DFT-PBEsol run on Ca1 Mg2 Sb2 (space group No. 164) (remark: without LO-TO splitting) finished: top zone-centre optical mode = 244 cm⁻¹
DFT-HSE06 run on Nb2Ti2GeSi (space group P4mm) finished: density of states N(E) averaged over approximately E_F ± 0.2 eV = 0.424 states/eV per atom
DFT-HSE06 run on Cr1 F6 Mg1 (space group No. 148) finished: maximum local spin moment = 1.730 μB
WC run on Ta2Nb2Au (space group C2/m) (remark: doubtful: it includes the strain energy of another functional's geometry) finished: mixing energy relative to Ta4Au and Nb4Au in the I4/m structure = -0.398 meV atom⁻¹
DFT-r2SCAN run on Zr2NbN3 (space group P-3m1) finished: ΔE_f = -1.67 eV atom⁻¹
DFT-PBEsol run on MgCdSe2 (space group P-4m2), +1.5% biaxial strain in the (100) plane finished: frequency of the lowest Γ-point optical mode (negative values denote imaginary frequencies) = 40.10 cm⁻¹
DFT-PBEsol run on Cu2 Ga1 Zr1 (space group No. 225) finished: mean atomic volume = 14.5 A^3/atom
DFT-HSE06 run on Al4N3As (space group R-3m) (remark: without LO-TO splitting) finished: top zone-centre optical mode = 793 cm⁻¹
vdW-DF run on Ag1 Au1 Te2 (space group No. 12) finished: mean atomic volume = 30.9 A^3/atom
DFT-PBEsol run on SrCuO2 (space group P4/mmm), on the lattice of SrAgO2 finished: density of states N(E) averaged over approximately E_F ± 0.2 eV = 0.371 states/eV per atom, average band velocity magnitude at E_F = 3.836 10⁵ m/s
rSCAN run on C1 Ge5 Sn2 (space group No. 35), under biaxial strain of -0.8% in the (100) plane finished: density of states N(E) averaged over approximately E_F ± 0.2 eV = 0.095 states/eV per atom
DFT-r2SCAN run on Ge1 Nb1 Ni1 (space group No. 216) (remark: doubtful) finished: electronic mean free path ℓ at 300 K = 1.128 nm
mBEEF run on La1 Lu1 Nb2 O8 (space group No. 8), under biaxial strain of +1% in the (001) plane finished: calculated electronic band gap = 3.21 eV
DFT (LDA) run on Ag2 Ca1 Te2 (space group No. 164) finished: electron effective mass m* = 0.11 m_e
DFT-PBEsol run on N4 Nb2 Ti1 Zr1 (space group No. 25) finished: ΔE_f = -1.56 eV atom⁻¹
DFT-PBEsol run on Cs2 Na1 Se4 Ta1 (space group No. 121) finished: average electronic part of the relative permittivity = 4.469, n_avg (long-wavelength limit, mean over directions) = 2.114, refractive index difference n_e − n_o = -0.031
DFT-r2SCAN run on Mg4 S1 Se1 Te2 (space group No. 156) finished: crystallographic density D_x = 3.332 g cm⁻³, average distance from each atom to its closest neighbor = 2.600 angstrom, lattice constant a = 4.344 angstrom, lattice constant c = 14.13 angstrom, mean Mg-site bond distance (CN = 4) = 2.663 angstrom
MACE-MPA-0 (machine-learned potential) run on Ba1 Mg3 Te4 (space group No. 123) finished: frequency of the lowest Γ-point optical mode (negative values denote imaginary frequencies) = -119.0 cm⁻¹
DD-RSH-CAM run on SrBa3S4 (space group P4/mmm) finished: calculated minimum direct energy gap = 3.762 eV
DFT-r2SCAN run on Mo1 N6 Nb5 (space group No. 189) finished: crystallographic density D_x = 8.459 g cm⁻³, average distance from each atom to its closest neighbor = 2.192 angstrom, lattice constant a = 5.116 angstrom, lattice constant c = 5.582 angstrom, mean Mo-site bond distance (CN = 6) = 2.183 angstrom
PET-OMAD-S (machine-learned potential) run on Ir3 Nb1 (space group No. 221), +1% [111] uniaxial strain finished: ΔE vs. the undeformed cell = 2.483 meV atom⁻¹, longitudinal stress in uniaxial tension (+) or compression (−) = 5.468 GPa
PET-OMat-S (machine-learned potential) run on Hf1 N2 Ti2 (space group No. 71) (remark: without LO-TO splitting) finished: top zone-centre optical mode = 582 cm⁻¹
DFT-PBEsol run on Al1 Sc1 Si1 (space group No. 189) finished: mean atomic volume = 16.8 A^3/atom
DFT-HSE06 run on arsenopyrite-type iridium pernitride finished: lattice constant a = 4.801 angstrom, unit-cell parameter b = 4.872 angstrom, lattice constant c = 4.842 angstrom, crystallographic density D_x = 13.58 g cm⁻³, average distance from each atom to its closest neighbor = 1.619 angstrom, β (conventional cell) = 108.0 °
DFT-HSE06 run on Ti2V3CN4 (space group P-6m2) finished: net spin moment = 0.13 μB per atom
DFT-PBEsol run on ruthenium(III) oxide (Ru2O3) (space group No. 15) finished: density of states N(E) averaged over approximately E_F ± 0.2 eV = 0.686 states/eV per atom
DFT (LDA) run on Cu1 Hf1 Rh2 (space group No. 123) finished: density of states N(E) averaged over approximately E_F ± 0.2 eV = 0.827 states/eV per atom, average band velocity magnitude at E_F = 3.057 10⁵ m/s
DFT-PBEsol run on Lu1 N2 O1 Ta1 (space group No. 26) (remark: without LO-TO splitting) finished: top zone-centre optical mode = 915 cm⁻¹
DFT-PBEsol run on ordered Sn0.5Si0.125Ge0.375 (space group No. 25) (remark: without LO-TO splitting) finished: top zone-centre optical mode = 329 cm⁻¹
rVV10 run on Ge1 In2 S5 Sn1 (space group No. 160) finished: ΔE_f = -0.56 eV atom⁻¹
DFT-PBEsol run on Au1 Cl3 Rb4 (space group No. 221) finished: frequency of the lowest Γ-point optical mode (negative values denote imaginary frequencies) = 26.29 cm⁻¹, average electronic part of the relative permittivity = 2.751, n_avg (long-wavelength limit, mean over directions) = 1.659, refractive index difference n_e − n_o = 0.000
B3LYP run on Ba1 Cu2 O2 (space group No. 141), under 3 GPa finished: calculated electronic band gap = 3.21 eV